Simulation summary

compound & space group & theory & result \\
\hline
KHCl2 & I4/mcm, #140 & DFT-r2SCAN & a-axis lattice constant 6.919 angstrom; lattice constant c 7.838 angstrom; D_calc 1.965 g/cm³; average nearest-neighbor distance ⟨dNN⟩ 1.981 angstrom; avg. distance from K to its 8 NNs 3.258 angstrom \\
Sc4AsSb2Bi & P2/m, #10 & DFT-r2SCAN & a-axis lattice constant 7.113 angstrom; cell length b 4.099 angstrom; lattice constant c 7.146 angstrom; D_calc 5.972 g/cm³; average nearest-neighbor distance ⟨dNN⟩ 2.864 angstrom; lattice angle β of the conventional cell 109.3 degrees \\
Pd6In3Hf2Ga & Cmmm, #65 & DFT-r2SCAN & a-axis lattice constant 4.646 angstrom; cell length b 13.70 angstrom; lattice constant c 6.522 angstrom; D_calc 11.28 g/cm³; average nearest-neighbor distance ⟨dNN⟩ 2.750 angstrom \\
NbPtCu4 & F-43m & DFT-r2SCAN & a-axis lattice constant 6.756 angstrom; D_calc 11.68 g/cm³; average nearest-neighbor distance ⟨dNN⟩ 2.524 angstrom \\